Calculated properties

Calculations on Mn incorporated on the Mo sublattice in VMoO<sub>2</sub> (space group P-3m1) (dopant: Mn, 25%) with r2SCAN+rVV10 (remark: doubtful) yield a density of states within about 0.4 eV of the Fermi level of 0.401 states/eV per atom, a spin polarisation near the Fermi level of 8.31 %, a net spin moment of the cell of 0.101 μB and a largest spin moment on one atom of 3.978 μB.
Calculations on neutral antisite Mn on the Au sublattice in AuMn (space group Pm-3m) (periodic cell with 32 atoms) with DFT (PBE) yield a density of states within about 0.4 eV of the Fermi level of 0.677 states/eV per atom, a spin polarisation near the Fermi level of -10.63 %, a net spin moment of the cell of 3.637 μB and a largest spin moment on one atom of 3.726 μB.
Calculations on TiSi (space group Cmmm) (biaxially strained by +0.8% in the (010) plane) with optB88-vdW yield a density of states within about 0.4 eV of the Fermi level of 0.596 states/eV per atom.
Calculations on NbMoS<sub>4</sub> (space group Pmma) with PBE+D3(BJ) (remark: doubtful) yield a density of states within about 0.4 eV of the Fermi level of 0.451 states/eV per atom.
With DFT (PBEsol), we obtain for the (010) surface of orthorhombic PtSi (space group Pnma) (5.4 Å film) a density of states within about 0.4 eV of the Fermi level of 0.426 states/eV per atom.
Calculations on Cl incorporated on the P sublattice in NbAsP (space group C2/m) (1 out of 12) with DFT (r2SCAN) yield a density of states within about 0.4 eV of the Fermi level of 0.200 states/eV per atom.
Calculations on diamond-cubic Ge with GFN1-xTB (tight binding) yield a density of states within about 0.4 eV of the Fermi level of 0.061 states/eV per atom, a shear modulus (Hill average) of 33.55 GPa, a Young's modulus (Hill average) of 86.70 GPa, an elastic constant C11 of 104.7 GPa, an elastic constant C12 of 51.81 GPa and an elastic constant C44 of 39.35 GPa. When it is measured, the shear modulus is 54.5 GPa (isotropic aggregate from single-crystal elastic constants), the Young's modulus is 141 GPa (orientation average), the C11 is 129 GPa (cubic, single crystal, 298 K), the C12 is 48.26 GPa (diamond, single crystal, 298 K, adiabatic) and the C44 is 68.3 GPa (diamond, 298 K, ultrasound).
Calculations on neutral antisite Al on the vanadium sublattice (site 1 of 3) in TiV<sub>3</sub>Al<sub>2</sub>C<sub>2</sub> (space group P3m1) (periodic cell with 32 atoms) with revPBE yield a density of states within about 0.4 eV of the Fermi level of 0.487 states/eV per atom.